PBE+D3(BJ) gives Li substituting for Be in BeZnO2 (P3m1) (1 in 9) (remark: doubtful: it includes the strain energy of another functional's geometry) a ΔE_sub of 2.07 eV.

GGA-PBEsol predicts that Sb_Ti in tausonite (strontium titanium oxide) (1 in 7) (remark: doubtful: two programs disagree under PBEsol) has a ΔE_sub of 6.34 eV.